First-principles data

r²SCAN on HSE06 geometries predicts that Si_C-Sc_Si in 4H-SiC [P6_3mc, no. 186] (4H polytype, charge 0, spin 1/2, on the quasi-cubic site of C and the quasi-cubic site of Si, about C3v symmetry, nucleus: Si with 4 C at 1.90 Å, 3.22 Å from the atom with the most spin) (remark: the isotropic part lacks core polarization) has a ²⁹Si isotropic hyperfine coupling constant of -25.8 MHz and a ²⁹Si anisotropic HFCC A_aniso (A∥ = A_iso + 2A_aniso) of -0.31 MHz.
PBEsol on HSE06 geometries gives Te_Si-Ga_Si in diamond cubic Si [Fd-3m, no. 227] (charge 0, spin 1/2, about C3v symmetry, nucleus: Si with 4 Si at 2.35 to 2.36 Å, 5.77 Å from the atom with the most spin, mean of 6 alike) (remark: the cell is far too small for this state; sensitive to the k-mesh; the isotropic part lacks core polarization) a ²⁹Si isotropic hyperfine coupling constant of -21.6 MHz and a ²⁹Si anisotropic HFCC A_aniso (A∥ = A_iso + 2A_aniso) of -0.25 MHz.